First-principles data

According to MACE-MPA-0 (machine-learned potential), a neutral B vacancy in AlB2-type YB2 (space group P6/mmm) (24-atom cell, Y-rich) has a formation energy of 1.46 eV.
At the GGA-PBEsol level, a neutral Ge self-interstitial (Geᵢ) in ordered Ge₀.₇₅Si₀.₂₅ (space group P3m1, no. 156) (in the germanium-rich limit, using a cell of 32 atoms) (remark: doubtful: the cell, or its vacuum, may be too small for this result) shows a formation energy of 2.51 eV.
At the PET-OMat-S (machine-learned potential) level, a neutral vacancy on the Al sublattice (VAl) in AlB₃P₂Sb₂ (space group Cmm2, no. 35) (32-atom cell, chemical potentials of the pure elements) shows a formation energy of 0.36 eV.
According to GGA-PBEsol, a neutral Cu antisite on the P site (CuP) in CaCuP (calcium copper phosphide) (space group P6₃/mmc, no. 194) (24-atom cell, chemical potentials of the pure elements) has a formation energy of 3.19 eV.
According to GGA-PBE, a neutral Nb-on-Mo antisite in TiNb2MoN4 (space group P-3m1) (32-atom cell, from the pure elements) (remark: doubtful: it includes the strain energy of another functional's geometry) has a formation energy of -1.27 eV.
According to LDA, the neutral H interstitial (Hᵢ) in AlIn₂AsSb₂ (space group P3m1, no. 156) (24-atom supercell, +2% in-plane biaxial strain, (0001)-oriented in the ordered crystal's frame, pure-element reservoirs) (remark: doubtful: it includes the strain energy of another functional's geometry) has a formation energy of 0.79 eV.
At the r²SCAN+D3(BJ)-ATM level, a neutral vacancy on the Al sublattice (VAl) in ordered Ga₁.₅Al₀.₅NP (space group Cm, no. 8) (32-atom cell, chemical potentials of the pure elements) (remark: doubtful: it includes the strain energy of another functional's geometry) shows a formation energy of 4.45 eV.
According to GGA-PBEsol, a neutral vacancy on the Ni sublattice (VNi) in NiAsP (space group Pca2₁, no. 29) (24-atom cell, chemical potentials of the pure elements) has a formation energy of 3.65 eV.